{"formula": "La2CuPd5S8", "sg": "Pmmm", "xc": "PBEsol", "formation energy [eV/atom]": -0.99}